First-principles data

orthorhombic MoP2 (molybdenum diphosphide) [Cmc2_1], under an applied pressure of 12 GPa by r2SCAN+rVV10 => N(E) within ~0.2 eV of EF 0.147 states/eV per atom
Co3Pt3Cu [Cm], +4.5% shear strain between [001] and [010] by DFT-PBEsol => N(E) within ~0.2 eV of EF 0.990 states/eV per atom, spin polarisation of the electronic states near the Fermi level -60.37 %, highest spin moment of any atom 1.862 μB, strain energy per atom 10.52 meV/atom, τ_shear 5.822 GPa
tetragonal Rh2Pd2SbAs [P4mm], +2% strain along the [110] axis, no transverse cell relaxation by MS-B86bl => N(E) within ~0.2 eV of EF 0.162 states/eV per atom
cubic IrNi7 intermetallic [Fm-3m] by DFT-PBEsol => N(E) within ~0.2 eV of EF 1.801 states/eV per atom, spin polarisation of the electronic states near the Fermi level -47.82 %, arithmetic mean of the Voigt and Reuss shear moduli 111.1 GPa, Young's modulus E in the Hill approximation 289.1 GPa, elastic tensor component C11 334.7 GPa, elastic tensor component C12 195.9 GPa